{"formula": "wurtzite gallium(III) nitride", "sg": "P6_3mc", "case": "substitutional boron impurity at the gallium site neighboring a substitutional manganese impurity at the gallium site, defect charge 0, C1 point symmetry", "xc": "HSE06 at r2SCAN's lattice", "interatomic distance d_B–N from the defect B, averaged over 4 adjacent N atoms [angstrom]": 1.656}